First-principles data

Compound & Space group & System & Theory & Result \\
\hline
Hf7SiO16 & P1 & interstitial C & the study of a defect (r2SCAN, against HSE06's band edges) & defect's formation energy in mid-gap, under the growth that favours it 4.04 eV; interstitial's formation energy in mid-gap, from its element 4.04 eV \\
LaAuBi2 & P4/nmm & (001) surface & r2SCAN+rVV10 & surface energy 0.87 J/m2 \\